Simulation summary

TaRu₂Co intermetallic (#25) | hybrid DFT (HSE06) | mean density of states in a window of roughly ±0.2 eV centred on EF: 0.697 states/eV per atom
Au₇Ni₂In₂ intermetallic (#12), with the lattice vectors of Au₇Ag₂In₂ | DFT (LDA) | magnetic moment per atom: 0.08 μ_B/atom
Sc₄GeTe₃ (#65), P2/m site ordering | DFT (r2SCAN) | mean density of states in a window of roughly ±0.4 eV centred on EF: 0.488 states/eV per atom | total-energy difference E − E(ordered Cmmm): 0.000 meV/atom
LiScSe2 (P3m1) | DFT (r2SCAN) (remark: without LO-TO splitting) | highest phonon wavenumber at q = 0 (without LO–TO splitting): 379 1/cm